Simulation summary

Task: estimate the DFT (LDA) result for tetragonal Sb2GaP2As (I4mm, No. 107).
Answer: volume 21.3 Å³ per atom

Q: What does DFT-PBEsol give for monoclinic CoAgCu6 (P2/m, No. 10)?
A: The volume is 11.9 Å³ per atom.

Task: estimate the DFT-PBEsol result for monoclinic Cd3Zn4SSe6 (Cm, No. 8) (uniaxial strain ε = +0.75% along [010]).
Answer: volume 24.3 Å³ per atom

Q: What does HISS give for trigonal Nb3TiB2Sn2 (P3m1, No. 156)?
A: The volume is 15.9 Å³ per atom.